Relaxed structures from a DFT study of an ordered monolayer of the phosphonic acid C4H11O3P (R-PO(OH)2 → RPO3H* + ½ H2, R = butyl) on bare NiAl(110)

They can include metastable forms, forms that only their symmetry keeps from distorting, and reference structures, such as a clean host or a free molecule. Many lattices were held, and may come from another functional. Learned potentials proposed many of the starting structures, and made any amorphous part.

A slab (8 Al, 4 C, 10 H, 8 Ni, 3 O and 1 P atoms), relaxed in rev-vdW-DF2 with the first 8 atoms held:
34
Lattice="-2.8575 4.0411 0 -2.8575 -4.0411 0 0 0 36" pbc="T T F"
Ni -2.857 -2.02 1
Al -4.286 0 1
Al -1.429 0 1
Ni -2.857 2.021 1
Al -1.429 -2.021 3.021
Ni -2.857 0 3.021
Ni 0 0 3.021
Al -1.429 2.021 3.021
Al -4.287 0.001 5.008
Al -1.426 0.002 5.025
Ni -2.857 -2.019 5.055
Ni -2.861 2.021 5.11
Ni -5.692 0.012 6.894
Ni -2.871 -0.001 6.891
Al -4.26 -2.021 7.384
Al -1.44 -2.003 7.396
O -1.556 1.973 9.261
O -4.125 2.089 9.301
H -2.586 -0.473 9.945
P -2.836 1.728 10.075
O -2.864 0.222 10.597
H -2.701 3.733 11.265
C -2.8 2.681 11.593
H -3.573 -1.798 11.988
H -3.79 2.587 12.074
C -1.665 2.295 12.549
H -1.851 1.284 12.956
H -4.211 0.264 13.263
C -4.371 -0.742 13.693
H -2.262 -1.126 14.089
H -2.461 3.354 14.263
C -3.22 -1.094 14.635
H -3.371 -2.083 15.097
H -3.118 -0.356 15.446

A slab (8 Al, 4 C, 10 H, 8 Ni, 3 O and 1 P atoms), relaxed in rev-vdW-DF2 with the first 8 atoms held:
34
Lattice="-2.8575 4.0411 0 -2.8575 -4.0411 0 0 0 36" pbc="T T F"
Ni -2.857 -2.02 1
Al -4.286 0 1
Al -1.429 0 1
Ni -2.857 2.021 1
Al -1.429 -2.021 3.021
Ni -2.857 0 3.021
Ni 0 0 3.021
Al -1.429 2.021 3.021
Al -4.284 0 5.023
Al -1.43 0.001 5.003
Ni -2.858 -2.021 5.11
Ni -2.857 2.021 5.058
Ni -2.834 0.013 6.889
Ni -0.02 -0.001 6.887
Al -4.263 2.019 7.368
Al -1.445 2.04 7.393
O -1.562 -2.075 9.24
O -4.131 -1.943 9.304
H -2.541 3.561 9.927
P -2.835 -2.322 10.063
O -2.865 -3.832 10.566
H -2.731 -0.322 11.236
C -2.774 -1.37 11.583
H -3.573 2.026 11.888
H -3.739 -1.497 12.106
C -1.584 -1.709 12.5
H -1.268 -0.785 13.014
H -5.029 0.324 13.046
C -4.738 1.261 13.549
H -2.652 0.719 13.878
H -2.753 -2.465 14.154
C -3.537 1.018 14.464
H -3.27 1.933 15.02
H -3.736 0.224 15.201

A slab (8 Al, 4 C, 10 H, 8 Ni, 3 O and 1 P atoms), relaxed in rev-vdW-DF2 with the first 8 atoms held:
34
Lattice="-2.8575 4.0411 0 -2.8575 -4.0411 0 0 0 36" pbc="T T F"
Ni -2.857 -2.02 1
Al -4.286 0 1
Al -1.429 0 1
Ni -2.857 2.021 1
Al -1.429 -2.021 3.021
Ni -2.857 0 3.021
Ni 0 0 3.021
Al -1.429 2.021 3.021
Al -4.288 0.001 5.02
Al -1.427 0.001 5.009
Ni -2.856 -2.019 5.05
Ni -2.859 2.021 5.113
Ni -2.846 -0.002 6.889
Ni -0.011 0.013 6.892
Al -4.267 -2.003 7.369
Al -1.448 -2.023 7.405
O -1.573 2.047 9.239
O -4.136 2.035 9.316
H -2.572 -0.478 9.894
P -2.823 1.727 10.075
O -2.778 0.215 10.574
H -0.335 -0.404 11.394
C -2.734 2.658 11.615
H -4.514 -1.202 11.761
H -2.41 -2.594 12.037
H -2.386 -0.989 12.756
C -2.023 -2.021 12.899
C -3.354 2.025 12.868
H -2.978 0.994 12.986
H -2.988 2.587 13.745
H -3.659 -2.667 14.207
C -2.561 -2.586 14.212
H -5.009 0.45 14.41
H -2.275 -1.945 15.062

A slab (20 Al, 8 C, 20 H, 20 Ni, 6 O and 2 P atoms), relaxed in rev-vdW-DF2 with the first 20 atoms held:
76
Lattice="-8.5724 8.0821 0 -2.8575 -4.0411 0 0 0 36" pbc="T T F"
Ni -2.857 -2.02 1
Al -4.286 0 1
Al -1.429 0 1
Ni -8.572 2.021 1
Ni -5.715 2.021 1
Ni -2.858 2.021 1
Al -10.001 4.041 1
Al -7.144 4.041 1
Al -4.286 4.041 1
Ni -8.572 6.062 1
Al -4.286 -2.021 3.021
Al -1.429 -2.021 3.021
Ni -5.715 0 3.021
Ni -2.857 0 3.021
Ni 0 0 3.021
Al -7.144 2.021 3.021
Al -4.286 2.021 3.021
Ni -8.572 4.041 3.021
Ni -5.715 4.041 3.021
Al -7.144 6.062 3.021
Ni -2.874 -2.028 5.041
Al -7.143 0.004 5.034
Al -4.299 -0.01 5.033
Al -1.454 -0.007 5.008
Ni -8.569 2.023 5.037
Ni -5.692 2.019 5.035
Al -7.117 4.041 5.013
Ni -2.871 2.018 5.118
Al -9.989 4.045 5.058
Ni -8.568 6.065 5.141
Ni -5.723 -0.018 6.933
Ni -2.882 -0.014 6.909
Ni -0.076 0.011 6.876
Ni -5.7 4.039 6.948
Ni -8.473 4.052 6.901
Al -7.119 2.009 7.175
Al -1.472 -2.05 7.336
Al -7.075 6.104 7.327
Al -4.287 -2.03 7.424
Al -4.329 2.001 7.434
O -9.837 5.969 9.202
O -7.294 6.343 9.156
O -4.434 -2.111 9.34
O -4.149 1.944 9.345
H -5.262 0.448 9.902
P -8.574 6.32 10.007
H -3.26 -3.643 10.13
P -2.858 2.31 10.118
O -5.686 -0.196 10.532
O -8.767 7.725 10.741
H -8.453 4.153 10.821
H -6.184 5.302 11.225
C -8.338 5.131 11.328
H -2.849 0.372 11.43
C -2.878 1.447 11.689
H -3.625 -2.214 12.038
H -9.171 5.219 12.047
C -6.963 5.224 12.005
H -3.855 1.636 12.168
H -6.732 3.096 12.26
C -4.568 -2.224 12.613
H -6.903 6.15 12.608
H -4.493 4.178 12.749
C -6.661 4.008 12.883
H -4.713 -1.197 12.994
H -1.489 -0.187 13.372
C -5.274 4.09 13.522
H -7.435 3.91 13.666
C -1.568 0.838 13.778
H -2.279 -2.974 14.057
H -5.057 3.197 14.131
H -8.05 0.929 14.181
H -2.488 0.861 14.392
C -3.208 -2.901 14.649
H -3.256 -1.881 15.066
H -3.125 -3.605 15.49

A slab (20 Al, 8 C, 20 H, 20 Ni, 6 O and 2 P atoms), relaxed in rev-vdW-DF2 with the first 20 atoms held:
76
Lattice="-8.5724 8.0821 0 -2.8575 -4.0411 0 0 0 36" pbc="T T F"
Ni -2.857 -2.02 1
Al -4.286 0 1
Al -1.429 0 1
Ni -8.572 2.021 1
Ni -5.715 2.021 1
Ni -2.858 2.021 1
Al -10.001 4.041 1
Al -7.144 4.041 1
Al -4.286 4.041 1
Ni -8.572 6.062 1
Al -4.286 -2.021 3.021
Al -1.429 -2.021 3.021
Ni -5.715 0 3.021
Ni -2.857 0 3.021
Ni 0 0 3.021
Al -7.144 2.021 3.021
Al -4.286 2.021 3.021
Ni -8.572 4.041 3.021
Ni -5.715 4.041 3.021
Al -7.144 6.062 3.021
Al -1.372 0.016 4.974
Al -7.157 4.026 5.042
Al -4.334 4.022 4.969
Al -10.006 4.057 5.03
Ni -8.541 6.071 5.04
Ni -2.844 -1.982 5.053
Al -4.283 0.012 5.124
Ni -8.597 2.017 5.129
Ni -5.745 1.986 5.077
Ni -2.853 2.025 5.143
Ni -5.957 -0.009 6.877
Ni -2.606 0.05 6.883
Ni -8.604 4.032 6.921
Ni -5.718 4.017 6.921
Ni -2.845 -4.016 6.969
Al -9.96 6.049 7.171
Al -4.212 -1.917 7.294
Al -4.335 1.948 7.323
Al -7.174 2.056 7.426
Al -7.194 6.045 7.41
O -4.322 -1.291 9.039
O -4.328 1.309 9.078
O -7.324 2.144 9.347
O -7.028 5.964 9.28
H -1.841 0.052 9.465
P -3.985 -0.003 9.814
H -6.099 3.545 9.943
P -8.605 1.695 10.095
O -2.452 -0.001 10.252
O -5.65 4.205 10.54
H -8.541 4.578 10.789
H -5.944 -0.193 11.066
H -10.195 4.034 11.053
C -4.885 -0.067 11.359
C -9.184 4.029 11.499
H -4.968 2.069 11.69
C -8.701 2.581 11.653
H -4.58 -1 11.867
H -9.121 6.779 12.043
H -7.697 2.547 12.112
H -2.187 -1.887 12.35
C -4.705 1.159 12.258
H -6.523 6.052 12.311
H -3.642 1.264 12.541
C -9.73 6.181 12.74
C -9.209 4.75 12.849
H -6.612 0.857 13.23
H -8.191 4.745 13.283
C -5.568 1.077 13.519
H -9.839 4.175 13.555
H -1.156 -1.394 13.719
H -5.855 3.225 13.748
H -5.239 0.219 14.135
C -5.516 2.361 14.346
H -4.489 2.577 14.681
H -6.155 2.297 15.24

A slab (20 Al, 8 C, 20 H, 20 Ni, 6 O and 2 P atoms), relaxed in rev-vdW-DF2 with the first 20 atoms held:
76
Lattice="2.8575 8.0821 0 -5.7149 4.0411 0 0 0 36" pbc="T T F"
Ni -2.857 2.021 1
Ni 0 2.021 1
Al -4.286 4.041 1
Al -1.429 4.041 1
Al 1.429 4.041 1
Ni -2.857 6.062 1
Ni 0 6.062 1
Al -1.429 8.082 1
Al 1.429 8.082 1
Ni -2.858 10.103 1
Ni 0 0 3.021
Al -1.429 2.021 3.021
Ni -2.857 4.041 3.021
Ni 0 4.041 3.021
Al -4.286 6.062 3.021
Al -1.429 6.062 3.021
Al 1.429 6.062 3.021
Ni -2.857 8.082 3.021
Ni 0 8.082 3.021
Al -1.429 10.103 3.021
Ni -2.85 2.024 5.011
Al -4.288 4.041 5.006
Al -1.418 4.039 5.04
Al -4.273 8.085 5.023
Al -1.442 8.087 5.011
Al 1.421 8.084 5.031
Ni -2.873 10.104 5.009
Ni 0.009 2.018 5.135
Ni -2.854 6.06 5.109
Ni -0.003 6.071 5.116
Ni -2.878 4.031 6.894
Ni 0.059 4.052 6.905
Ni -2.856 8.098 6.935
Ni -0.04 8.091 6.9
Ni 2.854 8.072 6.889
Al -1.443 10.114 7.143
Al -1.473 2.031 7.37
Al -1.446 6.026 7.367
Al -4.251 6.066 7.398
Al 1.468 6.077 7.475
O -1.218 1.978 9.209
O -4.388 5.931 9.246
O -1.296 5.935 9.238
H -0.523 8.647 9.163
O 1.21 6.339 9.393
H 2.337 7.489 9.947
P 0.034 1.584 10.019
P -0.189 6.664 10.009
O -0.432 8.23 10.074
O -0.017 0.077 10.5
H 0.511 3.438 11.415
C 0.037 2.458 11.584
H -1.958 3.297 11.56
C -0.24 6.304 11.766
H 0.037 5.254 11.937
H -2.022 7.544 11.881
H -1.906 1.617 12.075
C -1.377 2.582 12.171
H -2.32 5.825 12.154
H 0.557 6.928 12.212
H -5.013 5.929 12.257
C -1.614 6.645 12.375
C -1.377 3.013 13.638
H -3.349 3.944 13.581
H -0.799 3.948 13.751
C -1.549 6.908 13.881
H -3.333 8.158 13.954
H -0.834 7.732 14.065
H -0.504 10.344 14.146
H -0.843 2.255 14.241
C -2.792 3.206 14.183
H -3.633 6.447 14.343
H -1.141 6.026 14.407
C -2.914 7.274 14.464
H -2.784 3.555 15.227
H -2.848 7.504 15.538

A slab (20 Al, 8 C, 20 H, 20 Ni, 6 O and 2 P atoms), relaxed in rev-vdW-DF2 with the first 20 atoms held:
76
Lattice="-8.5724 8.0821 0 -2.8575 -4.0411 0 0 0 36" pbc="T T F"
Ni -2.857 -2.02 1
Al -4.286 0 1
Al -1.429 0 1
Ni -8.572 2.021 1
Ni -5.715 2.021 1
Ni -2.858 2.021 1
Al -10.001 4.041 1
Al -7.144 4.041 1
Al -4.286 4.041 1
Ni -8.572 6.062 1
Al -4.286 -2.021 3.021
Al -1.429 -2.021 3.021
Ni -5.715 0 3.021
Ni -2.857 0 3.021
Ni 0 0 3.021
Al -7.144 2.021 3.021
Al -4.286 2.021 3.021
Ni -8.572 4.041 3.021
Ni -5.715 4.041 3.021
Al -7.144 6.062 3.021
Al -7.126 0.019 5.039
Al -4.289 -0.018 5.036
Al -1.491 -0.02 4.982
Ni -2.895 2.016 5.042
Al -7.08 4.058 4.98
Ni -2.878 -2.063 5.054
Ni -5.685 2.027 5.125
Ni -8.531 2.051 5.054
Al -10.016 4.019 5.122
Ni -8.588 6.041 5.155
Ni -0.264 -0.059 6.887
Ni -5.705 0.026 6.943
Ni -8.339 4.016 6.865
Ni -5.664 4.065 6.941
Ni -2.889 -0.035 6.969
Al -4.343 -2.013 7.167
Al -1.515 -2.142 7.304
Al -7.082 6.086 7.259
Al -4.237 2.035 7.43
Al -7.092 2.011 7.506
O -10.034 5.276 9.04
O -7.328 6.709 8.978
O -4.336 2.136 9.346
O -6.899 2.117 9.487
H -6.012 -0.458 9.829
P -10.061 3.949 9.818
P -5.569 1.707 10.175
H -8.045 3.242 10.231
H -0.9 -0.2 10.323
O -5.554 0.145 10.475
O -8.736 3.815 10.682
C -8.581 8.039 10.962
H -3.077 -1.932 11.073
H -5.191 4.49 11.256
H -8.492 7.153 11.615
C -3.007 -2.789 11.768
C -5.406 2.397 11.83
H -6.809 4.055 11.792
H -2.278 1.034 12.025
C -5.742 3.884 11.994
H -4.356 2.202 12.118
H -2.106 -2.625 12.387
H -6.038 1.784 12.494
C -1.391 1.218 12.663
H -4.56 -0.673 12.787
H -8.358 2.463 12.934
H -1.323 0.354 13.349
C -5.435 4.368 13.415
C -4.436 -1.535 13.463
H -7.205 0.253 13.604
H -7.023 5.85 13.561
C -8.783 1.754 13.663
H -5.325 -1.589 14.112
H -3.564 -1.338 14.108
H -5.913 3.683 14.14
H -8.521 2.102 14.674
